DFT results

ordered Hf0.2Zr0.8Se2 (C2/m), neutral vacant selenium site (site 1 of 5), supercell size: 30 atoms
functional: r²SCAN+D3(BJ)-ATM
remark: doubtful: the moment doesn't fit the electron count, so bands are partly filled on this k-mesh
total spin magnetic moment of the cell: 0.642 μ_B
largest local spin magnetic moment μ_spin: 0.078 μ_B

ordered Mg0.25Hg0.125Zn0.625S (P3m1), antimony substitutional on sulfur (site 3 of 8), 1/24 substitution
functional: r²SCAN+D3(BJ)
remark: doubtful: the moment doesn't fit the electron count, so bands are partly filled on this k-mesh
total spin magnetic moment of the cell: 0.765 μ_B
largest local spin magnetic moment μ_spin: 0.204 μ_B